| compound | case | theory | remark | quadrupole coupling C_Q of ¹⁷O [MHz] | field-gradient asymmetry η |
|---|---|---|---|---|---|
| amorphous-phase InGaZnO4 | O atom (bonded to 3 In and 1 Ga; 2.93 Å from the defect) at interstitial H (charge +1; as a hydroxyl; nearest metals In at 2.5 Å, Ga at 2.5 Å, Zn at 2.5 Å, In at 2.5 Å and In at 3.0 Å) | DFT (r2SCAN) | such values missed their lab check; a learned potential made the glass; the sign means little, as η is near 1 | 1.71 | 0.97 |